Simulation summary

1. SnHfSe2Te2 [P-3m1, #164], Bi on the Hf site, site fraction 1/4: HSE06+D3(BJ) near-Fermi-level density of states (DOS, window half-width ≈ 0.4 eV) 0.170 states/eV per atom
2. RbUAuTe3 [Cmcm], (110) surface, 4.2 Å film: PBEsol net magnetic moment μ 0.33 Bohr magnetons per atom
3. Pb2Cd2SnSe5 [R-3m]: PBEsol average volume per atom 25.5 Å^3/atom
4. Y3Ca [P63/mmc, #194], (0001)-oriented surface, 11.4-Å-thick slab: HSE06 (remark: doubtful: it includes the strain energy of another functional's geometry) surface energy σ 0.90 J m⁻²
5. Sc2Pd2Ag [P4/mbm], neutral Sc vacancy, 30-atom cell: r²SCAN+SOC near-Fermi-level density of states (DOS, window half-width ≈ 0.4 eV) 0.546 states/eV per atom
6. NbPd7 [I4/mmm], (100) surface, 3.9 Å film: HSE06 (remark: doubtful: it includes the strain energy of another functional's geometry) surface energy σ 1.63 J m⁻²
7. WZrN2 [P-6m2, #187], H on the N site (next to 2 W and 3 Zr), site fraction 1/16: r²SCAN near-Fermi-level density of states (DOS, window half-width ≈ 0.4 eV) 0.337 states/eV per atom
8. PbClBr [Pnma], (110) surface, 7.8 Å film: HSE06 CBM depth below vacuum 3.13 eV
9. Co2Mn2SiGe [P-6m2, #187], (11-20)-oriented surface, 4.0-Å-thick slab: LDA workfunction 4.75 eV
10. Ir4TiLa2Ge3 [P-4m2, #115], neutral Ir interstitial, 30-atom supercell, elemental reference states: r²SCAN E_f 2.20 eV
11. NbTaSi2P2 [P4mm, #99]: HSE06 theoretical band gap 0.00 eV
12. Mg4Au3In [R-3m], (10-10) surface, 6.8 Å film: r²SCAN (remark: doubtful: the cells may differ in a second way, such as a distortion that only some of them made, so their differences needn't come from the stated change) near-Fermi-level density of states (DOS, window half-width ≈ 0.2 eV) 0.344 states/eV per atom